Calculated properties

- N_O defect in amorphous InGaZnO4 with a low mass density of 5.53 g cm⁻³, O site, original bond lengths Zn–O 2.07 Å, In–O 2.09 Å, In–O 2.15 Å, Zn–O 2.17 Å: DFT-r2SCAN (remark: a learned potential made the glass; not checked against measurements, and a related check on crystals missed; a single hole may be bound too weakly; one site in one model) effective electron–electron correlation energy U 0.96 eV